- yttrium and vanadium co-doped HfO$_{2}$, monoclinic P21/c polymorph, 6.25% and 6.25% of cation sites respectively, fully relaxed, single Hf$_{28}$Y$_{2}$V$_{2}$O$_{64}$ SQS: r2SCAN+rVV10 mean net Bader charge of Y 2.24 e, mean net Bader charge of Hf 2.72 e, mean net Bader charge of V 2.36 e, mean net Bader charge of O -1.33 e
- polar Pca2₁ HfO$_{2}$ with cation-site fractions of 6.25% Y and 6.25% Ta, in-plane lattice fixed to the polar phase's (001) plane at 0% biaxial strain, most stable orientation of this phase, one Hf$_{28}$Y$_{2}$Ta$_{2}$O$_{64}$ special quasirandom structure: r2SCAN+rVV10 mean net Bader charge of Y 2.25 e, mean net Bader charge of Hf 2.73 e, mean net Bader charge of Ta 3.04 e, mean net Bader charge of O -1.36 e